First-principles data

Formula, Symmetry, Case, Method, Remark, Result, measured
Ta4WTiC6, C2/m, +2.4% biaxial strain in the (100) plane, LDA (VWN), -, density of states within about 0.4 eV of the Fermi level 0.348 states/eV per atom, -
tetragonal Pb2CuCdO4, No. 107, -, LDA, -, density of states within about 0.4 eV of the Fermi level 0.203 states/eV per atom, -
monoclinic Mo5TaN6, No. 12, -, LDA, -, density of states within about 0.4 eV of the Fermi level 0.412 states/eV per atom, -
hexagonal Pb4C3Ge, No. 186, -, LAK, -, density of states within about 0.4 eV of the Fermi level 0.215 states/eV per atom, -
orthorhombic Al12CuRu, No. 38, P = 2.5 GPa, r²SCAN, -, density of states within about 0.4 eV of the Fermi level 0.377 states/eV per atom, -
PbSi2S, Cm, at 1.5 GPa, rev-vdW-DF2, -, density of states within about 0.4 eV of the Fermi level 0.297 states/eV per atom, -
cubic MnTe2, No. 205, (110)-plane biaxial strain: -1.5%, LAK, -, density of states within about 0.4 eV of the Fermi level 0.485 states/eV per atom; spin polarisation near the Fermi level 11.29 %; largest spin moment on one atom 3.906 μB, "unstrained MnTe2 (cubic, Pa-3): ordered moment = 5 μB (for Mn, 4.2 K)"
V2Al5, P4/mbm, -, rev-vdW-DF2, -, density of states within about 0.4 eV of the Fermi level 0.583 states/eV per atom, -
cubic CdFe5O8, No. 216, P = 3 GPa, LDA, -, density of states within about 0.4 eV of the Fermi level 0.705 states/eV per atom; spin polarisation near the Fermi level -29.82 %; largest spin moment on one atom 3.637 μB, -
orthorhombic Ni9Fe2Mn, No. 65, "(001) biaxial strain, ε∥ = +1.6%, ε⊥ = 0", BLYP, -, density of states within about 0.4 eV of the Fermi level 0.771 states/eV per atom; spin polarisation near the Fermi level -42.94 %; largest spin moment on one atom 3.200 μB, -
trigonal MoW3Ta2N6, No. 156, (11-20)-plane biaxial strain: +1%, r2SCAN+rVV10, -, density of states within about 0.4 eV of the Fermi level 0.605 states/eV per atom, -
WTaS4, P-3m1, -, LDA, doubtful, density of states within about 0.4 eV of the Fermi level 0.327 states/eV per atom, -
trigonal PbSiGe2, No. 156, lattice parameters set to SnSiGe2 values, PBEsol, -, density of states within about 0.4 eV of the Fermi level 0.145 states/eV per atom, -
monoclinic Nb7TaC4N4, No. 5, (001)-plane biaxial strain: +2.4%, r2SCAN+rVV10, -, density of states within about 0.4 eV of the Fermi level 0.535 states/eV per atom, -
orthorhombic TaHfSi, No. 62, -, SCAN, -, density of states within about 0.4 eV of the Fermi level 0.470 states/eV per atom, -
trigonal NbTaS4, No. 164, -, r2SCAN+D3(BJ), doubtful, density of states within about 0.4 eV of the Fermi level 0.623 states/eV per atom, -
Nb2WMoSe8, Pmm2, -1.5% uniaxial strain along [001], PBE+D3(BJ), "doubtful: the average over energy may be far from the value at the Fermi level itself, and can even change the other way", density of states within about 0.4 eV of the Fermi level 0.479 states/eV per atom, -
orthorhombic V2TiHfO8, No. 44, (001)-plane biaxial strain: -0.8%, PBE+rVV10L, -, density of states within about 0.4 eV of the Fermi level 0.325 states/eV per atom; spin polarisation near the Fermi level 89.30 %; largest spin moment on one atom 0.998 μB, -
monoclinic Re2Nb2Se7Te, No. 6, -, LDA, -, density of states within about 0.4 eV of the Fermi level 0.524 states/eV per atom, -
rhombohedral Si7C4Ge3, No. 160, P = 3 GPa, r²SCAN, -, density of states within about 0.4 eV of the Fermi level 0.223 states/eV per atom, -
Hf2CN, P4/mmm, -, LDA (VWN), -, density of states within about 0.4 eV of the Fermi level 0.228 states/eV per atom, -
Hf2TiN3, P2/m, -, PBEsol, -, density of states within about 0.4 eV of the Fermi level 0.362 states/eV per atom, -
cubic AlMn2Nb, No. 225, ferromagnetic (110) planes stacked antiferromagnetically, WC, -, density of states within about 0.4 eV of the Fermi level 0.958 states/eV per atom; largest spin moment on one atom 1.173 μB, -
rhombohedral Sn3ZrSe8, No. 166, -, PBEsol, doubtful, density of states within about 0.4 eV of the Fermi level 0.264 states/eV per atom, -